Formula; Symmetry; Functional; Result
AlGeSe3; P-31m, trigonal; optB86b-vdW; "mass per unit volume 4.73 g/cm^3; E_hull (compound itself excluded from the hull) 8 meV/atom"
Na2Er(CO3)(PO4); P21/m; PBE0; "mass per unit volume 3.68 g/cm^3; E_hull (compound itself excluded from the hull) 28 meV/atom"
KSrN4; I4_1/amd, tetragonal; r2SCAN+rVV10; "mass per unit volume 3.14 g/cm^3; E_hull (compound itself excluded from the hull) 42 meV/atom; cohesive energy of the solid 4.13 eV/atom; DOS at EF 0.40 per eV per atom"
Ti6ZnSn; P-6m2, hexagonal; r2SCAN; "mass per unit volume 5.70 g/cm^3; E_hull (compound itself excluded from the hull) 30 meV/atom; cohesive energy of the solid 4.31 eV/atom; DOS at EF 0.44 per eV per atom"
Sb2TeI; R-3m; r2SCAN+rVV10; "mass per unit volume 5.76 g/cm^3; E_hull (compound itself excluded from the hull) 25 meV/atom; cohesive energy of the solid 2.56 eV/atom"
La3CuCl3; Pm-3m; r2SCAN+rVV10; "mass per unit volume 4.79 g/cm^3; E_hull (compound itself excluded from the hull) 37 meV/atom; cohesive energy of the solid 4.65 eV/atom; DOS at EF 0.90 per eV per atom"
trirutile-type MgTa2O6; -; r2SCAN; "mass per unit volume 7.81 g/cm^3; E_hull (compound itself excluded from the hull) 6 meV/atom; cohesive energy of the solid 6.99 eV/atom"
AlVO3; R-3, rhombohedral; r2SCAN+U; "mass per unit volume 4.48 g/cm^3; E_hull (compound itself excluded from the hull) 24 meV/atom"